First-principles data

DFT (r2SCAN) predicts that the AuCoCu4Sn6 (10-10) surface (space group No. 164) (3.5 Å film) has a magnetic moment of 0.14 μB per atom. DFT (r2SCAN) gives the ordered SrS0.2Se0.8 (100) surface (space group No. 139) (4.4 Å film) an ionization energy of 4.73 eV. DFT-PBEsol predicts that SrY2O4 (space group Fd-3m) has an electron effective mass of 0.44 electron masses. r²SCAN+SOC gives SnSi2Ge6C (space group Cm) (remark: doubtful: it includes the strain energy of another functional's geometry) an energy of mixing from SnSi8C and SnGe8C in the Cm structure of 9.000 meV/atom. r²SCAN+SOC gives Ge substituting for C in Zr4RuAlC2 (space group P-6m2) (1 in 8) a density of states within about 0.4 eV of the Fermi level of 0.532 states/eV per atom. rev-vdW-DF2 predicts that NbRhNi4 (space group F-43m) has a density of states within about 0.4 eV of the Fermi level of 1.174 states/eV per atom. hybrid DFT (HSE06) predicts that the In3Mg3NiRh2 (10-10) surface (space group No. 189) (13.1 Å film) (remark: doubtful: it includes the strain energy of another functional's geometry) has a surface energy of 1.30 J/m². DFT-PBEsol predicts that a neutral In antisite on the Mg site (In_Mg) (site 4 of 4) in In3Mg5Sr2 (space group No. 115) (30-atom cell) has a density of states within about 0.4 eV of the Fermi level of 0.450 states/eV per atom. r²SCAN+rVV10 gives an atomically thin sheet of As2Se3 (space group No. 12) (2 layers) an electron affinity of 4.43 eV. r²SCAN+rVV10 predicts that a Cu-for-Fe substitution (Cu_Fe) (site 2 of 6) in CoFe9MnPt (space group No. 99) (1 in 18) (remark: doubtful: it includes the strain energy of another functional's geometry) has a substitution energy of 0.60 eV. hybrid DFT (HSE06) gives the MoPtRh (110) surface (space group No. 107) (7.7 Å film) a theoretical band gap of 0.00 eV. hybrid DFT (HSE06) gives a neutral Se antisite on the Pt site (Se_Pt) in a sheet of HfPtSe6Sn (36-atom cell) an ionization energy of 6.37 eV. PET-OMAD-S (machine-learned potential) gives Al2LiPd6Pt3 (space group No. 12) a formation energy of -0.55 eV per atom. N12-SX gives the HfSr2Te4 (010) surface (space group No. 55) (6.6 Å film) a theoretical band gap of 1.31 eV. DFT-PBEsol predicts that Fe2Co3Pt5 (space group P4/mmm) (remark: without LO-TO splitting) has a highest zone-center phonon of 268 cm⁻¹. DFT-PBEsol predicts that ordered MgS0.2Se0.8 (space group No. 82) has an elastic Debye temperature of 257.2 K.